Calculated properties

| compound | case | functional | remark | 0 K thermochemical limit for the reaction [eV] |
|---|---|---|---|---|
| gas-phase dissociative electron attachment e⁻ + Si(NMe2)2(OMe) → Si(NMe2)(OMe) + NMe2⁻ | - | PBE0-D3(BJ)//ωB97X-D3(BJ) | not checked against measurements | 1.51 |
| GaH3⁻ + C2H4 channel of dissociative attachment to GaH3(C2H4) in the gas phase | - | CCSD(T)//ωB97X-D3(BJ) | not checked against measurements | 0.03 |
| the gas-phase ion-pair formation e⁻ + MnCp(NH2) → MnCp⁺ + NH2⁻ + e⁻ | - | B2GP-PLYP-D3(BJ)//ωB97X-D3(BJ) | not checked against measurements | 9.33 |
| dissociative electron attachment to gas-phase TaHCl3 yielding TaCl3⁻ + H | - | PBE0-D3(BJ)//ωB97X-D3(BJ) | not checked against measurements; a ground state's spin is unsure | 1.38 |
| gas-phase electron-impact dissociative ionization e + WOCl2 → WOCl⁺ + Cl + 2e | - | ωB97M-V//ωB97X-D3(BJ) | not checked against measurements; a ground state's spin is unsure | 13.21 |
| gas-phase dissociative electron attachment e⁻ + Me2O → CH2OMe⁻ (rearranged) + H | parent molecule: dimethyl ether | r²SCAN-D4//ωB97X-D3(BJ) | not checked against measurements | 2.15 |
| gas-phase dissociative ionization e⁻ + GaH(NMe2)2 → GaH(NMe2)⁺ + NMe2 + 2 e⁻ | - | ωB97M-V//ωB97X-D3(BJ) | not checked against measurements | 9.72 |
| gas-phase dissociative ionization e⁻ + Rh(dmae)2 → Rh(dmae) + dmae⁺ (rearranged) + 2 e⁻ | dmae: 2-dimethylaminoethoxo | r²SCAN-D4//ωB97X-D3(BJ) | not checked against measurements; a ground state's spin is unsure | 10.05 |
| gas-phase DEA reaction HOCH2CH2OH + e⁻ → HOCH2CH2O + H⁻ | parent molecule: ethylene glycol | r²SCAN-D4//ωB97X-D3(BJ) | not checked against measurements | 3.49 |
| gas-phase dissociative electron attachment e⁻ + MeOCH2CH2OMe → CH3OCHCH2OCH3 + H⁻ | parent molecule: 1,2-dimethoxyethane | ωB97M-V//ωB97X-D3(BJ) | not checked against measurements | 3.21 |
| the gas-phase dissociative ionization e⁻ + CH2F2 → CHF2⁺ + H + 2 e⁻ | - | ωB97M-V//ωB97X-D3(BJ) | - | 12.89 |
| the gas-phase dissociative ionization e⁻ + WF6(PMe3) → WF6 + PMe3⁺ + 2 e⁻ | - | PBE0-D3(BJ)//ωB97X-D3(BJ) | not checked against measurements | 8.27 |
| dissociative electron attachment to gas-phase IrOF yielding IrF⁻ + O | - | B2GP-PLYP-D3(BJ)//ωB97X-D3(BJ) | not checked against measurements | 4.41 |
| the gas-phase ion-pair formation e⁻ + Zr(MeCp)2Me → Zr(MeCp)Me⁺ + MeCp⁻ + e⁻ | - | r²SCAN-D4//ωB97X-D3(BJ) | not checked against measurements | 8.55 |
| gas-phase dissociative ionization e⁻ + Sb(vinyl)2 → Sb(vinyl)⁺ + C2H3 + 2 e⁻ | - | r²SCAN-D4//ωB97X-D3(BJ) | not checked against measurements | 10.50 |
| gas-phase dissociative electron attachment e⁻ + InMeBr2 → InMeBr + Br⁻ | - | ωB97M-V//ωB97X-D3(BJ) | not checked against measurements | 0.15 |
| the gas-phase ion-pair formation e⁻ + MoMeF3 → MoF3⁻ + CH3⁺ + e⁻ | - | PBE0-D3(BJ)//ωB97X-D3(BJ) | not checked against measurements; a ground state's spin is unsure | 11.05 |
| the gas-phase ion-pair formation e⁻ + TaI3 → TaI2⁺ + I⁻ + e⁻ | - | CCSD(T)//ωB97X-D3(BJ) | not checked against measurements; a ground state's spin is unsure | 7.70 |
| gas-phase dissociative electron attachment e⁻ + AlMe2(NH2) → AlMe(NH2)⁻ + CH3 | - | CCSD(T)//ωB97X-D3(BJ) | not checked against measurements | 2.57 |
| the gas-phase dissociative ionization e⁻ + HCHO → HCO⁺ + H + 2 e⁻ | - | B2GP-PLYP-D3(BJ)//ωB97X-D3(BJ) | not checked against measurements | 11.81 |
| the gas-phase dissociative ionization e⁻ + RuF(OH) → RuF + OH⁺ + 2 e⁻ | - | PBE0-D3(BJ)//ωB97X-D3(BJ) | not checked against measurements | 17.03 |
| gas-phase electron-impact dissociative ionization IrH(CO)2 + e⁻ → CO⁺ + IrH(CO) + 2e⁻ | - | PBE0-D3(BJ)//ωB97X-D3(BJ) | not checked against measurements | 16.23 |
| gas-phase dissociative ionization e⁻ + In(SiMe3)Cl2 → In(SiMe3)Cl + Cl⁺ + 2 e⁻ | - | r²SCAN-D4//ωB97X-D3(BJ) | not checked against measurements | 16.94 |
| the gas-phase dissociative ionization e⁻ + SiH2(OtBu) → SiH(OtBu) + H⁺ + 2 e⁻ | - | CCSD(T)//ωB97X-D3(BJ) | not checked against measurements | 15.91 |
| gas-phase dissociative ionization e⁻ + MoCp(OH) → MoCp⁺ + OH + 2 e⁻ | - | r²SCAN-D4//ωB97X-D3(BJ) | not checked against measurements | 11.16 |
| the gas-phase dissociative ionization e⁻ + SnMe2(CF3) → SnMe(CF3) + CH3⁺ + 2 e⁻ | - | ωB97M-V//ωB97X-D3(BJ) | not checked against measurements | 11.35 |
| ionizing collision of an electron with a free VI molecule yielding V + I⁺ + 2e | - | ωB97M-V//ωB97X-D3(BJ) | not checked against measurements; includes a large, rough spin-orbit shift; a ground state's spin is unsure | 13.22 |
| the gas-phase dissociative electron attachment e⁻ + CrS → Cr + S⁻ | - | ωB97M-V//ωB97X-D3(BJ) | not checked against measurements; spin-contaminated | 0.98 |
| gas-phase electron-impact dissociative ionization FeF(CO)4 + e⁻ → CO⁺ + FeF(CO)3 + 2e⁻ | - | ωB97M-V//ωB97X-D3(BJ) | not checked against measurements; a ground state's spin is unsure | 14.77 |
| dissociative electron attachment to gas-phase InH2I yielding InHI⁻ + H | - | PBE0-D3(BJ)//ωB97X-D3(BJ) | not checked against measurements | 0.50 |
| appearance of Cl⁺ from gaseous HfFCl2 under electron impact (co-products: HfFCl + 2 e⁻) | - | B2GP-PLYP-D3(BJ)//ωB97X-D3(BJ) | not checked against measurements | 18.09 |
| the gas-phase dissociative ionization e⁻ + RhOI → RhI⁺ + O + 2 e⁻ | - | ωB97M-V//ωB97X-D3(BJ) | not checked against measurements; unsure, as CCSD(T) disagrees; includes a large, rough spin-orbit shift; a ground state's spin is unsure | 11.71 |